| crystal | symmetry | functional | D(E) averaged from about 0.2 eV below to about 0.2 eV above EF [states/eV per atom] |
|---|---|---|---|
| Sc₂TeSe₃ | P4̄m2 | vdW-DF-cx | 0.227 |